Computed values

formula	symmetry	case	method	remark	result
TaZnAl2	I4/mmm, tetragonal	-	WC	-	calculated band gap 0.0 eV
C8H20AuF6N4P	C2/m, monoclinic	P = 4 GPa	HSE06+D3	-	calculated band gap 4.6 eV
Sr3RuO6	C2/m	-1.5% uniaxial strain along [100]	WC	-	magnetic moment per atom 0.2 μB per atom
ZrIrPb	P-62m, hexagonal	-	r2SCAN+SOC	-	formation energy from the elements -0.5 eV/atom
FeB-type TiSi	-	-	SCAN	-	average DOS within approximately ±0.2 eV of the Fermi level 0.277 states/eV per atom
LiHg2GaTe4	I-4	-	r²SCAN	-	second-order elastic constant C33 46.48 GPa; second-order elastic constant C44 18.30 GPa; polycrystalline Poisson's ratio ν (Hill average) 0.317; polycrystalline longitudinal sound velocity 2.910 km/s; transverse elastic wave velocity in the polycrystal 1.506 km/s; Debye characteristic temperature from elastic data 157.3 K
Rh3Cu5	I-4m2, tetragonal	-	rMS-RPBEl	doubtful: it includes the strain energy of another functional's geometry	formation energy from the elements 0.1 eV/atom
MoNi7	P-6m2, hexagonal	-	GGA-PBEsol	-	V/N 11 Å³ per atom
Hf2WS2Se4	P3m1, trigonal	-	rev-vdW-DF2	-	formation energy from the elements -1.1 eV/atom
IrCo2PdSi4	Pmmm, orthorhombic	-	PET-OMat-S (machine-learned potential)	-	V/N 12 Å³ per atom
PuCu2Si2	I4/mmm, tetragonal	-	MACE-MPA-0 (machine-learned potential)	-	formation energy from the elements -0.5 eV/atom
chalcopyrite CuGaTe2	I-42d	-1.5% uniaxial strain along [100]	r²SCAN	-	CBM effective mass 0.07 m₀